With r2SCAN+rVV10, we obtain for a film of Fe2P-type Pd$_{2}$Si(10$\bar{1}$0) on tetragonal BaAu$_{2}$O$_{4}$(100) a shortest distance across of 1.63 Å and an interface dipole of -0.153 eV. With r2SCAN+rVV10, we obtain for a film of rhombohedral Ni$_{3}$S$_{2}$(10$\bar{1}$1) on hexagonal BaAgP(10$\bar{1}$0) a shortest distance across of 2.27 Å and an interface dipole of 0.810 eV. Calculations on a film of cubic NbO(110) on orthorhombic Zn$_{2}$SnO$_{4}$(010) [spinel (110)], fit 2 with r2SCAN+rVV10 yield a shortest distance across of 1.81 Å and an interface dipole of -2.00 eV. With r2SCAN+rVV10, we obtain for a film of cubic CdTe(110) on rhombohedral Ga$_{3}$PO$_{7}$(11$\bar{2}$0) a shortest distance across of 2.14 Å. With r2SCAN+rVV10, we obtain for a film of hexagonal NbN(10$\bar{1}$0) on orthorhombic GeAsSe(001) a shortest distance across of 3.15 Å and an interface dipole of 0.0315 eV. Calculations on a film of delafossite PtCoO$_{2}$(01$\bar{1}$2) on orthorhombic LaOS(110) with r2SCAN+rVV10 yield a shortest distance across of 2.26 Å and an interface dipole of 1.70 eV. With r2SCAN+rVV10, we obtain for a film of tetragonal FePt(001) on cubic BeS(110) a shortest distance across of 2.26 Å and an interface dipole of -0.0354 eV. With r2SCAN+rVV10, we obtain for a film of hexagonal AuSn(10$\bar{1}$0) on cubic BAs(110) a shortest distance across of 2.16 Å and an interface dipole of -0.763 eV. With r2SCAN+rVV10, we obtain for a film of cubic Co$_{2}$MnSi(110) on cubic MgAl$_{2}$O$_{4}$(110) a shortest distance across of 1.89 Å and an interface dipole of 0.935 eV. Calculations on hexagonal Yb₃Si₅ (101̄0) grown on cubic Rb₂PtCl₆ (111) with r2SCAN+rVV10 yield a shortest distance across of 2.60 Å and an interface dipole of -2.03 eV. Calculations on a film of hexagonal HfB$_{2}$(10$\bar{1}$1) on B1 MgO(100) with r2SCAN+rVV10 yield a shortest distance across of 2.28 Å and an interface dipole of 1.81 eV. Calculations on a film of tetragonal W$_{2}$B(101) on hexagonal Si$_{3}$N$_{4}$(10$\bar{1}$0) with r2SCAN+rVV10 yield a shortest distance across of 2.01 Å and an interface dipole of -1.05 eV. Calculations on I-42m Cu2CdSiTe4(001) on Ima2 Ba2In2O5(100) with r2SCAN+rVV10 yield a shortest distance across of 1.80 Å. With r2SCAN+rVV10, we obtain for a film of cubic NdSe(100) on orthorhombic Ag$_{3}$PS$_{4}$(100) a shortest distance across of 2.72 Å and an interface dipole of -1.60 eV. Calculations on a film of orthorhombic BaPd(010) on rhombohedral MgCN$_{2}$(01$\bar{1}$2) with r2SCAN+rVV10 yield a shortest distance across of 2.91 Å and an interface dipole of -0.191 eV. Calculations on a film of hexagonal La(0001) on orthorhombic CaH$_{2}$(011) with r2SCAN+rVV10 yield a shortest distance across of 2.34 Å and an interface dipole of 0.836 eV.